| Compound | System | Functional | Remark | Gain ΔN$_{s}$ in sphere-integrated s-state occupation, referenced to the same atom in the defect-free system |
|---|---|---|---|---|
| amorphous In-Ga-Zn oxide (In:Ga:Zn = 2:1:3) | Zn atom (with a share of the trapped electrons; neighbours O at 1.89, 1.94 and 2.10 Å; nearest metal Zn at 2.44 Å; 2.51 Å from the defect) at interstitial H (charge -1; as a hydroxyl; nearest metals Zn at 2.5 Å, Ga at 2.7 Å, Zn at 2.7 Å, In at 2.9 Å and In at 2.9 Å) | r2SCAN meta-GGA | a learned potential made the glass; it may ionize in a larger cell; metals trap two of the electrons, and in HSE06 such forms are almost never as stable as charge +1; includes a lasting rearrangement of the glass | 0.08 |